Computed values

Hf atom occupying an Ru site in amorphous Ru<sub>50</sub>Zr<sub>50</sub>, avg. over sites; RPBE on r2SCAN geometries (remark: the same calculation in r2SCAN missed its lab check; a learned potential made the glass; some hops differ from the host atom's; only 2 sites gave a value; sites were chosen for an easy hop of the host's atom); relative activation energy for vacancy hopping vs Ru (barrier difference less binding) 0.09 eV